DFT results

Rb4HgCl6 (Im-3m)
functional: r2SCAN+rVV10
volume: 35.2 Å³ per atom

LiV2F7 (C2221)
functional: r2SCAN+rVV10
calculated least direct gap: 0.66 eV

RbLuCl$_4$ (Pbcn, no. 60)
functional: r2SCAN+rVV10
density: 3.29 g/cm³
energy above competing phases: 32 meV/atom
cohesive energy: 4.31 eV/atom

CsBi$_2$BS$_5$ (P2$_1$/m, no. 11)
functional: hybrid DFT (HSE06)
calculated least direct gap: 2.08 eV

PrPtSi (P6$_3$/mmc, no. 194)
functional: DFT (PBE)
remark: 4f moments left out
net magnetic moment: 0.00 μB per atom

Ba$_4$Fe$_6$O$_{13}$ (I-43m, no. 217)
functional: r2SCAN linear response, Monte Carlo
Néel temperature by linear response: 939 K

LuN (Fm-3m, no. 225)
functional: DFT (r2SCAN)
shear modulus: 155 GPa
Young's modulus: 364 GPa

Ba$_3$Lu$_2$O$_6$ (R-3c, no. 167)
functional: DFT (PBEsol)
volume: 16.9 Å³ per atom

Li$_2$Mn$_3$O$_2$F$_4$ (P-4m2, no. 115)
functional: r2SCAN+U
remark: the magnetic order is undecided
largest atomic moment: 4.05 μB
magnetisation: 0.45 T
lead of parallel spins over the best other order: -117 meV per magnetic atom

Mn4RuCu (P4/nmm)
functional: DFT (r2SCAN)
largest atomic moment: 3.73 μB
magnetisation: 0.00 T
size of the spin polarisation at Fermi level: 0.0 %
lead of parallel spins over the best other order: -321 meV per magnetic atom

MnCrWO$_6$ (P4$_2$nm, no. 102)
functional: r2SCAN+U
net magnetic moment: 0.11 μB per atom

Sr2Bi2Ni3O12 (P312)
functional: DFT (r2SCAN)
calculated band gap: 0.26 eV

SiH$_3$F (P2$_1$/c, no. 14)
functional: revPBE+D3
volume: 13.1 Å³ per atom

Cs$_2$PbZnF$_6$ (Fm-3m, no. 225)
functional: hybrid DFT (HSE06)
net magnetic moment: 0.00 μB per atom

CoAsTe (P21/c)
functional: DFT (r2SCAN)
formation energy: -0.22 eV per atom

KNaV$_2$N$_4$ (I-4, no. 82)
functional: r2SCAN+rVV10
net magnetic moment: 0.00 μB per atom